When Cu3 S3 Se1 V1 (R3m) is calculated with r2SCAN+rVV10, the shear modulus is 28 GPa and the Young's modulus is 70 GPa.
When the mercury cadmium zinc sulfide HgCdZn2S4 (I-42m) is calculated with hybrid DFT (HSE06), the theoretical band gap is 2.03 eV.